{"compound": "nickel disilicide", "space_group": "#225", "system": "one N atom captured by the Si monovacancy, N coordination: 3 Si + 1 Ni, incl. E_f of the Si vacancy, μ_N from N2(g), μ_Si from elemental Si", "method": "PBEsol on rescaled r²SCAN geometries", "remark": "not checked against measurements", "solution energy E_sol excluding zero-point energy [eV]": 1.96, "solution energy with zero-point vibrational energy (ZPVE) evaluated at the r2SCAN level [eV]": 1.99}
{"compound": "transfer of the cyclo[CCHCHCHCH] ligand from adsorbed Co(cyclo[CCHCHCHCH])(CO)2 to the Al/Co-terminated CoAl(110) surface to leave adsorbed Co(CO)2", "method": "harmonic transition-state theory on r²SCAN+rVV10//rev-vdW-DF2", "remark": "the same calculation in rev-vdW-DF2 missed its lab check on barriers; a ligand is bound by another atom than usual; the energy of spin polarization is rev-vdW-DF2's; no saddle, and the path may rise further; the slab's lower magnetic state isn't used", "300 °C reverse rate constant per site at unit coverages, log10(k/s⁻¹)": 6.9}
{"compound": "amorphous 2:3:1 indium-gallium-zinc oxide", "system": "H atom (neighbours Ga at 1.54 Å (which has 5 O); nearest O at 2.21 and 2.37 Å) at interstitial H (charge -1; as H on metal; nearest metals Ga at 1.5 Å, Ga at 2.5 Å, Ga at 2.7 Å, In at 2.9 Å and In at 3.2 Å)", "method": "LAK on r²SCAN geometries", "remark": "such values missed their lab check, which had only other elements; a learned potential made the glass; usually not the lowest form at this charge", "²H quadrupole coupling constant C_Q [MHz]": 0.082, "quadrupolar asymmetry parameter ηQ": 0.05}
{"compound": "amorphous Ga-Zn oxide (Ga:Zn = 1:1)", "system": "Ga atom (neighbours O at 1.84, 1.84, 1.85 and 1.85 Å; nearest metal Zn at 2.89 Å; 4.41 Å from the defect) at an O vacancy holding one H (charge 0; as H on metal; the missing O was bonded to 1 Ga and 3 Zn; nearest metals Zn at 1.7 Å, Zn at 2.0 Å, Ga at 2.2 Å, Zn at 2.7 Å and Zn at 3.0 Å)", "method": "HSE06 on r²SCAN geometries", "remark": "a learned potential made the glass; it may ionize in a larger cell; this form is never the stable one in HSE06", "s-like net spin within the atom's PAW radius [electrons]": 0.003, "p-electron spin moment of the atom within its PAW sphere [electrons]": 0.002, "d-orbital spin population in the atom's PAW sphere [electrons]": 0.001}
{"compound": "beta-gallium oxide", "system": "V_{O}-Sn_{Ga}, mean bond lengths 1.84 Å to the 4 O neighbours of the Ga site and 1.91 Å to the 3 Ga neighbours of the O site, net magnetization 1 μB at charge +2 and 0 μB at charge +1, metastable configuration of charge +2", "method": "HSE06", "remark": "one charge is never the lowest (negative U); the pair isn't bound at some charges", "generalised configuration coordinate offset ΔQ between the +2 and +1 charge states [amu^½ Å]": 3.21, "largest atom displacement on changing charge state, +2/+1 [angstrom]": 0.22}
{"compound": "theta-alumina", "system": "Hf_{Al}, charge 0, spin 1/2, on the Al site with 6 O at a mean 1.93 Å, about Cs symmetry, nucleus: Hf with 6 O at 2.04 to 2.25 Å, part of the defect and with the most spin", "method": "DD-PBE0 on HSE06 geometries", "site spin magnetisation (Voronoi-cell integration) [electrons]": 0.444}
{"compound": "monoclinic HfO2", "space_group": "P21/c", "system": "In on Hf's site next to La on Hf's site, charge -1, spin 1/2, about C1 symmetry, nucleus: O with 3 Hf at 2.05 to 2.13 Å, 2.74 Å from the atom with the most spin", "method": "HSE06", "remark": "this charge is never the stable one", "isotropic ¹⁷O hyperfine constant A_iso [MHz]": -4.22, "anisotropic part b of the ¹⁷O hyperfine interaction (A∥ = a_iso + 2b) [MHz]": -3.43, "¹⁷O quadrupole coupling constant [MHz]": 0.74, "electric field gradient asymmetry parameter": 0.88, "site spin magnetisation (Voronoi-cell integration) [electrons]": 0.019, "spin-up minus spin-down s occupation in the atom's PAW sphere [electrons]": 0.001}
{"compound": "Al on Hf's site near the interface of amorphous HfO2 on amorphous InGaZn4O7", "system": "1.0 Å into the amorphous HfO2 from interface 1, at a site bonded to 5 O, Fermi level at the VBM of amorphous InGaZn4O7, against fcc Al and hcp Hf", "method": "HSE06", "remark": "one site in one model; a hybrid's energy for a metal is a doubtful reference; not checked against measurements", "E_form(q = 0) [eV]": 3.56, "E_form(q = -1) [eV]": 4.60}
{"compound": "bare p(2×2) buckled-dimer (100) surface of silicon modified by adding 5.1 HBr per square nanometer", "system": "recoil ejection of SiHBr from the surface, SiHBr recoiling as a unit along the outward normal, bound to the surface by 2 Si–Si bonds, its Si initially 2.12 Å below the uppermost atom, 1.18 nm² supercell at 0 K", "method": "r2SCAN", "remark": "on a coarse k-mesh that may miss the band edges", "calculated band-gap energy of the slab before the impulse is applied [eV]": 1.68}
{"compound": "protonolysis reaction MoO2(NH2)Cl(g) + NH3(g) → MoO2(NH2)2(g) + HCl(g)", "method": "ωB97X-D3(BJ)", "entropy of the singlet transition state relative to the separated reactants at 298 K and 1 bar [J/(mol K)]": -146.5, "zero-point energy correction to the activation enthalpy from separated reactants (singlet pathway) [kJ mol⁻¹]": -6.1}
{"compound": "initial complex formed between BBr3 and CH3CH2OH in the gas phase before protolytic cleavage to BBr2OCH2CH3 and HBr", "system": "2S+1 = 1", "method": "PBE0-D3(BJ)//ωB97X-D3(BJ)", "remark": "not checked against measurements", "H_rel (298 K, separated reactants as zero) [kJ mol⁻¹]": -62.2}
{"compound": "B4 zinc oxide", "system": "As_{O}, total spin moment of 1 μB in the +2 charge state and 2 μB in the +1 charge state, with a metastable structure in the +2 charge state", "method": "HISS", "remark": "one charge is never the lowest (negative U); a lower electronic state was found; such barriers missed their lab check, and real ones can be far lower", "classical barrier for electron capture at charge state +2 (configuration-coordinate diagram) [eV]": 1.69, "electron capture barrier from Marcus theory (initial charge state +2) [eV]": 1.50, "classical hole-capture energy barrier from the crossing of the configuration-coordinate curves, initial charge +1 [eV]": 0.00, "Marcus barrier for valence-band hole capture by the +1 charge state [eV]": 0.00}
{"compound": "unsupported (011) nanosheet comprising 8 cationic layers of orthorhombic Pca21-ZrO2", "system": "biaxially strained by -1.5%, bare surfaces, polar axis [001]", "method": "HSE06 on r²SCAN+rVV10 geometries", "remark": "this method missed its lab check; it may have no barrier to the lower form; only metastable; the k-mesh can miss a band edge", "ionisation energy I from bulk Ev at the surface with positive bound charge [eV]": 6.27, "bulk-referenced IP on the negative side of the polarization [eV]": 8.22}
{"compound": "gaseous Si(SiMe3)Cl2", "system": "name: dichloro(trimethylsilyl)silicon", "method": "G0W0@ωB97X-D3(BJ)//ωB97X-D3(BJ)", "remark": "not checked against measurements", "BE of occupied level 7 (levels counted from the highest, degeneracies grouped) [eV]": 12.0, "BE of occupied level 8 (levels counted from the highest, degeneracies grouped) [eV]": 12.4, "BE of occupied level 9 (levels counted from the highest, degeneracies grouped) [eV]": 12.8, "BE of occupied level 10 (levels counted from the highest, degeneracies grouped) [eV]": 13.8, "BE of occupied level 11 (levels counted from the highest, degeneracies grouped) [eV]": 13.9, "BE of occupied level 12 (levels counted from the highest, degeneracies grouped) [eV]": 14.3}
{"compound": "amorphous gallium-zinc oxide (2:1 Ga:Zn)", "system": "Ga atom (bonded to 4 O at 1.80 to 1.88 Å), quenched structure 5, no defects", "method": "LAK on r²SCAN geometries", "remark": "such values missed their lab check; a learned potential made the glass", "⁷¹Ga NMR quadrupolar coupling parameter C_Q [MHz]": -16.9}
{"compound": "elementary step Al(N(CH3)2)F* → Al(N(CH3)2)* + F* on Al-terminated D0_23 ZrAl3(110)", "method": "optB88-vdW//rev-vdW-DF2", "remark": "this method puts whole depositions too far uphill", "energy change of the surface reaction, each species adsorbed on its own [eV]": 0.50}